ωB97X-D3(BJ) run on pre-reaction complex of the gas-phase protolysis ZrCl4 + CH3C(O)OH → Zr(CH3C(O)O)Cl3 + HCl, singlet spin state finished: interatomic distance R(Zr-Cl) for the bond cleaved during the reaction = 2.41 angstrom, Mayer bond index of the Zr-Cl bond that the reaction cleaves = 0.86, interatomic distance R(H-O) for the bond cleaved during the reaction = 0.99 angstrom, Mayer bond index of the H-O bond that the reaction cleaves = 0.88, separation of the zirconium and oxygen atoms between which the reaction forms a bond = 2.25 angstrom, bond order (Mayer) of the Zr–O bond formed on going from reactants to products = 0.32